We ran rev-vdW-DF2 on Ni(tmeda)Cl adsorbed on Si-terminated NiSi2(111) (tmeda: tetramethylethylenediamine) and found that its Ni-N bond length within the adsorbate is 2.03 Å and its Ni-Cl bond length within the adsorbate is 2.48 Å.